Al3 Ni5 in No. 65, +2% biaxial strain in the (100) plane by optB88-vdW -> lowest Γ-point phonon frequency excluding acoustic modes (imaginary reported as negative) 98.14 cm-1
Ga2 Se2 Te1 in No. 109, +1.5% biaxial strain in the (100) plane by DFT-r2SCAN -> lowest Γ-point phonon frequency excluding acoustic modes (imaginary reported as negative) 42.78 cm-1, orientationally averaged electronic relative permittivity ε_r,∞ 6.124, polarization-averaged long-wavelength refractive index 2.475
WRu2Ni in P4/mmm, +2% uniaxial strain along [001], other dimensions held by MACE-MPA-0 (machine-learned potential) -> lowest Γ-point phonon frequency excluding acoustic modes (imaginary reported as negative) 99.04 cm-1
Y1 Zn2 in No. 189 by DFT-PBEsol -> lowest Γ-point phonon frequency excluding acoustic modes (imaginary reported as negative) 91.13 cm-1, ρ_ph(300 K) in the ab plane 65.68 micro-ohm cm, 300 K lattice-scattering resistivity along c 47.53 micro-ohm cm, λ_ep 0.637, electronic mean free path at T = 300 K 2.816 nm
Ti2AlN in P63/mmc, -1% biaxial strain in the (0001) plane by DFT-HSE06 -> lowest Γ-point phonon frequency excluding acoustic modes (imaginary reported as negative) 110.3 cm-1
Co1 Ge2 Ir1 Lu1 in No. 119, -0.75% biaxial strain in the (001) plane by DFT-PBEsol -> lowest Γ-point phonon frequency excluding acoustic modes (imaginary reported as negative) 94.95 cm-1
Hf2 N1 S1 in No. 194 by DFT-PBEsol -> lowest Γ-point phonon frequency excluding acoustic modes (imaginary reported as negative) 77.45 cm-1, ρ_ph(300 K) in the ab plane 20.39 micro-ohm cm, 300 K lattice-scattering resistivity along c 40.65 micro-ohm cm, λ_ep 0.647, electronic mean free path at T = 300 K 4.738 nm
La1 O8 Ta1 Ti2 in No. 119 by PET-OMat-S+D3(BJ) (machine-learned potential) -> lowest Γ-point phonon frequency excluding acoustic modes (imaginary reported as negative) 98.02 cm-1, direction-averaged lattice contribution to the thermal conductivity at 300 K 2.877 W m-1 K-1, in-plane (⊥ c) lattice thermal conductivity at 300 K 2.620 W m-1 K-1, κ_ph ∥ c at 300 K 3.389 W m-1 K-1, isotopically pure lattice thermal conductivity κ_pure at 300 K, averaged over x, y and z 2.877 W m-1 K-1